Simulation summary

BaSrZrNbO6 (P4mm), start: r²SCAN by G0W0 from r2SCAN -> quasiparticle weight Z at the Fermi level by G0W0 from r2SCAN 0.594, narrowing of the bands at the Fermi level by G0W0 from r2SCAN 5 %, occupied bandwidth by G0W0 from r2SCAN 1.28 eV
scandium nickel silicide Sc2NiSi (Amm2), start: r²SCAN by G0W0 from r2SCAN -> quasiparticle weight Z at the Fermi level by G0W0 from r2SCAN 0.66, narrowing of the bands at the Fermi level by G0W0 from r2SCAN 1 %, occupied bandwidth by G0W0 from r2SCAN 5.62 eV